Calculated properties

wurtzite CdS (P63mc) (on the r2SCAN+rVV10 structure) was studied in DD-r2SCANH with spin-orbit coupling, where its computed least direct gap equals 2.74 eV. In experiments on it, the band gap is 2.42 eV (wurtzite, at Γ).

Within HSEsol, Ag$_{7}$AsS$_{6}$ (P2$_{1}$3) is found to have a computed least direct gap of 1.50 eV.